Calculated properties

amorphous mixed oxide of indium, gallium and zinc in the atomic proportions 1:4:1, Ga atom (bonded to 5 O at 1.84 to 2.03 Å), defect-free quenched configuration #4 / LAK on r²SCAN geometries (remark: such values missed their lab check; a learned potential made the glass) / ⁷¹Ga NMR quadrupolar coupling parameter C_Q -8.3 MHz
amorphous Ga2O3, Ga atom (bonded to 5 O; 3.77 Å from the defect) at an O vacancy holding one H (charge -1; as H on metal; the missing O was bonded to 3 Ga; nearest metals Ga at 1.7 Å, Ga at 1.9 Å, Ga at 2.1 Å, Ga at 3.1 Å and Ga at 3.3 Å) / r2SCAN (remark: such values missed their lab check; a learned potential made the glass; metals trap two of the electrons; includes a lasting rearrangement of the glass; the sign means little, as η is near 1) / ⁷¹Ga NMR quadrupolar coupling parameter C_Q 31.0 MHz / η$_{Q}$ 0.93
a-GaZnO (Ga:Zn = 1:1), Ga atom (bonded to 4 O at 1.84 to 1.92 Å), defect-free quenched configuration #3 / r²SCAN with semicore states (remark: such values missed their lab check; a learned potential made the glass) / ⁷¹Ga NMR quadrupolar coupling parameter C_Q 14.8 MHz
amorphous InGaZnO4, Ga atom (bonded to 4 O; 3.55 Å from the defect) at an O vacancy holding one H (charge -1; as H on metal; the missing O was bonded to 2 Ga and 1 Zn; nearest metals Ga at 1.5 Å, Ga at 1.5 Å, Zn at 2.0 Å, Zn at 3.8 Å and In at 3.8 Å) / r2SCAN (remark: such values missed their lab check; a learned potential made the glass; metals trap two of the electrons, and in HSE06 such forms are almost never as stable as charge +1) / ⁷¹Ga NMR quadrupolar coupling parameter C_Q 11.3 MHz / η$_{Q}$ 0.28
a-InGaO (In:Ga = 1:5), Ga atom (bonded to 4 O at 1.82 to 1.89 Å) (the 4th highest in coupling of 4 such), defect-free quenched configuration #4 / r²SCAN with semicore states (remark: such values missed their lab check; a learned potential made the glass) / ⁷¹Ga NMR quadrupolar coupling parameter C_Q -13.3 MHz
a-GaZnO (Ga:Zn = 2:1), Ga atom (bonded to 4 O; 2.93 Å from the defect) at interstitial H (charge +1; as a hydroxyl; nearest metals Ga at 2.5 Å, Ga at 2.6 Å, Ga at 2.7 Å, Zn at 2.9 Å and Ga at 2.9 Å) / LAK on r²SCAN geometries (remark: such values missed their lab check; a learned potential made the glass; includes a lasting rearrangement of the glass) / ⁷¹Ga NMR quadrupolar coupling parameter C_Q 9.5 MHz
a-InGaO (In:Ga = 1:2), Ga atom (neighbours O at 1.91, 1.93, 1.94, 2.03, 2.09 and 2.20 Å; nearest metal Ga at 2.78 Å; 3.76 Å from the defect) at an O vacancy (charge +2; the missing O was bonded to 3 Ga; nearest metals Ga at 1.9 Å, Ga at 2.2 Å, Ga at 2.6 Å, In at 2.8 Å and Ga at 3.1 Å) / r2SCAN (remark: such values missed their lab check; a learned potential made the glass; includes a lasting rearrangement of the glass) / ⁷¹Ga NMR quadrupolar coupling parameter C_Q -18.5 MHz / η$_{Q}$ 0.64
amorphous In-Ga-Zn oxide (In:Ga:Zn = 2:3:1), Ga atom (bonded to 4 O; 2.79 Å from the defect) at interstitial H (charge -1; as a hydroxyl; nearest metals Ga at 2.4 Å, Ga at 2.8 Å, Zn at 2.8 Å, In at 2.9 Å and In at 3.1 Å) / HSE06 on r²SCAN geometries (remark: such values missed their lab check; a learned potential made the glass; it may ionize in a larger cell; metals trap two of the electrons, and in HSE06 such forms are almost never as stable as charge +1; includes a lasting rearrangement of the glass; the sign means little, as η is near 1) / ⁷¹Ga NMR quadrupolar coupling parameter C_Q 17.3 MHz
amorphous mixed oxide of indium, gallium and zinc in the atomic proportions 1:3:2, Ga atom (bonded to 4 O; 3.91 Å from the defect) at an O vacancy (charge 0; the missing O was bonded to 2 Ga and 2 Zn; nearest metals Zn at 1.5 Å, Ga at 1.5 Å, Zn at 2.3 Å, Ga at 2.3 Å and Ga at 3.5 Å) / HSE06 on r²SCAN geometries (remark: such values missed their lab check; a learned potential made the glass) / ⁷¹Ga NMR quadrupolar coupling parameter C_Q -3.1 MHz
a-GaZnO (Ga:Zn = 5:1), Ga atom (neighbours O at 1.84, 1.86, 1.87 and 1.94 Å; nearest metal Ga at 2.97 Å; 2.35 Å from the defect) at interstitial H (charge +1; as a hydroxyl; nearest metals Ga at 2.3 Å, Ga at 2.8 Å, Ga at 2.9 Å, Zn at 2.9 Å and Ga at 3.1 Å) / r2SCAN (remark: such values missed their lab check; a learned potential made the glass) / ⁷¹Ga NMR quadrupolar coupling parameter C_Q -14.0 MHz / η$_{Q}$ 0.87
a-InGaO (In:Ga = 2:1), Ga atom (neighbours O at 1.83, 1.85 and 1.90 Å; H at 1.58 Å; nearest metal Ga at 3.01 Å; 1.58 Å from the defect) at an O vacancy holding two H (charge 0; as two H on metals; the missing O was bonded to 2 In and 2 Ga; nearest metals Ga at 2.0 Å, Ga at 2.0 Å, In at 2.6 Å, In at 2.6 Å and Ga at 3.5 Å) / r2SCAN (remark: such values missed their lab check; a learned potential made the glass) / ⁷¹Ga NMR quadrupolar coupling parameter C_Q 11.9 MHz / η$_{Q}$ 0.77
amorphous Ga-Zn oxide (Ga:Zn = 1:5), Ga atom (bonded to 4 O; 3.79 Å from the defect) at an O vacancy holding two H (charge +2; as one H on metal and a hydroxyl; the missing O was bonded to 1 Ga and 3 Zn; nearest metals Ga at 1.7 Å, Zn at 2.1 Å, Zn at 2.1 Å, Zn at 2.3 Å and Zn at 3.4 Å) / r2SCAN (remark: such values missed their lab check; a learned potential made the glass) / ⁷¹Ga NMR quadrupolar coupling parameter C_Q 16.4 MHz / η$_{Q}$ 0.62
amorphous mixed oxide of indium, gallium and zinc in the atomic proportions 1:3:6, Ga atom (bonded to 4 O at 1.82 to 1.93 Å), defect-free quenched configuration #7 / r²SCAN with semicore states (remark: such values missed their lab check; a learned potential made the glass) / ⁷¹Ga NMR quadrupolar coupling parameter C_Q 21.8 MHz
a-GaZnO (Ga:Zn = 1:2), Ga atom (bonded to 4 O; 3.35 Å from the defect) at an O vacancy holding one H (charge +1; as H on metal; the missing O was bonded to 1 Ga and 3 Zn; nearest metals Ga at 1.8 Å, Zn at 2.0 Å, Zn at 2.3 Å, Zn at 3.1 Å and Ga at 3.4 Å) / LAK on r²SCAN geometries (remark: such values missed their lab check; a learned potential made the glass; includes a lasting rearrangement of the glass) / ⁷¹Ga NMR quadrupolar coupling parameter C_Q 15.8 MHz
amorphous In-Ga oxide (In:Ga = 1:1), Ga atom (bonded to 5 O; 3.55 Å from the defect) at an O vacancy (charge +2; the missing O was bonded to 2 In and 1 Ga; nearest metals In at 1.9 Å, In at 2.3 Å, Ga at 2.6 Å, Ga at 3.1 Å and In at 3.2 Å) / HSE06 on r²SCAN geometries (remark: such values missed their lab check; a learned potential made the glass) / ⁷¹Ga NMR quadrupolar coupling parameter C_Q -20.0 MHz